BaS (Fm-3m) (on the lattice of PbS) was studied in HSE06@PBE, where its computed direct band gap equals 2.396 eV. When unstrained BaS (NaCl type, Fm-3m) is measured, the smallest direct gap is 3.94 eV (single crystal, 2 K, direct gap at X point).